First-principles data

## cubic BaTe in Pm-3m
r2SCAN+rVV10 results
shear modulus μ: 19 GPa
modulus of elasticity in tension: 48 GPa

## KZr4O2N3 in R-3m
DFT-r2SCAN results
shear modulus μ: 102 GPa
modulus of elasticity in tension: 257 GPa

## L10 ZnPt
DFT-PBEsol results
shear modulus μ: 75 GPa
modulus of elasticity in tension: 200 GPa

## KLi9Ba17Sc9Ge12Si6 in Pmm2
r2SCAN+rVV10 results
shear modulus μ: 20 GPa
modulus of elasticity in tension: 51 GPa

## hexagonal GaY$_4$Te$_3$ in P6$_3$/mmc
DFT-r2SCAN results
shear modulus μ: 27 GPa
modulus of elasticity in tension: 71 GPa

## Ruddlesden-Popper RuBa$_2$O$_4$
DFT-r2SCAN results
shear modulus μ: 58 GPa
modulus of elasticity in tension: 150 GPa

## orthorhombic GaRu$_4$Sc$_5$ in Cmmm
DFT-r2SCAN results
shear modulus μ: 64 GPa
modulus of elasticity in tension: 167 GPa

## monoclinic Al$_3$Y$_4$Sr$_4$Ba$_4$SiO$_{17}$N$_2$F in Cm
DFT-r2SCAN results
shear modulus μ: 71 GPa
modulus of elasticity in tension: 176 GPa

## cubic Ti$_8$N$_7$ in P4$_3$32
DFT-r2SCAN results
shear modulus μ: 170 GPa
modulus of elasticity in tension: 416 GPa

## orthorhombic Fe$_2$Ba$_2$O$_5$ in Imma
r2SCAN+U results
shear modulus μ: 54 GPa
modulus of elasticity in tension: 140 GPa

## cubic Sm$_3$Sb$_5$O$_{12}$ in I-43m
DFT-r2SCAN results
shear modulus μ: 45 GPa
modulus of elasticity in tension: 110 GPa

## hexagonal Hf$_2$ScYSrN$_5$ in P6$_3$mc
DFT-r2SCAN results
shear modulus μ: 142 GPa
modulus of elasticity in tension: 342 GPa